DFT results

Pnma YF3(010) on I41/amd Mo2N(001) / r2SCAN+rVV10 (remark: this method missed its lab check) / electronic permittivity of the film along the normal: 2.59
palladium monogermanide/gallium nitride (000-1) / r2SCAN meta-GGA / interface energy: 1.29 J/m²
Fd-3m HfW2(100) on Cmcm HfSi2(010) / r2SCAN+rVV10 / work of separation: 5.31 J/m² / shortest distance across: 2.56 Å / contact potential: -1.22 eV
titanium aluminide/boron phosphide (001) / r2SCAN meta-GGA / interface energy: 0.88 J/m²
niobium disulfide/1L-SnS contact / r2SCAN+rVV10 / unrelaxed work of separation: 0.483 J/m² / spacing: 2.848 Å / work function of the contact: 6.278 eV / change of vacuum level on adding the sheet: -1.292 eV
silver(001) in contact with yttrium disilicate (110) / r2SCAN+rVV10 (remark: this method failed a lab check: a work of adhesion's change between two substrates) / work of separation: 0.73 J/m² / work of adhesion (at most twice the metal's surface energy): 0.73 J/m² / contact angle: 116 degrees
crystalline ScTaN2–amorphous hafnium oxide interface / r2SCAN meta-GGA (remark: a learned potential made the glass; this method failed its lab check) / effective work function: 3.429 eV
zirconium/cadmium telluride (001) / r2SCAN meta-GGA / interface energy: -0.31 J/m²
P-1 HfZrO4(101) [baddeleyite (-101)] on Fm-3m SrF2(110) / r2SCAN+rVV10 / work of separation: 1.27 J/m² / shortest distance across: 2.09 Å / interface dipole: 1.84 eV
hexagonal boron nitride (0001)/tungsten diselenide (0001) heterojunction / r2SCAN+rVV10 with HSE06 band edges / valence offset (film less substrate): -1.66 eV / conduction offset (film less substrate): 2.44 eV
Ru2Si/diamond(100) / r2SCAN with HSE06 band edges (remark: this method failed its lab check) / electron barrier: 4.53 eV / hole barrier: 0.76 eV
ZrB2 on AlGaSb2(001) / r2SCAN meta-GGA / interface energy: 1.91 J/m²
ilmenite-type calcium stannate (10-14)/strontium cyanamide (01-12) heterojunction / r2SCAN+rVV10 with HSE06 band edges / valence offset (film less substrate): -1.32 eV / conduction offset (film less substrate): -0.93 eV
double-layer CoTe2 / r2SCAN+rVV10 (remark: this method failed a lab check: work of separation) / work of separation: 0.773 J/m²
t-HfO2(101) on top of iridium(111) / r2SCAN+rVV10 (remark: an idealized interface; this method failed its lab check) / inverse interface capacitance with frozen ions: -0.1 m²/F / added equivalent oxide thickness with frozen ions: 0.0 Å
copper zinc germanium sulfide (001)/yttrium nitride (100) heterojunction / r2SCAN+rVV10 with HSE06 band edges / valence offset (film less substrate): -0.35 eV / conduction offset (film less substrate): 0.24 eV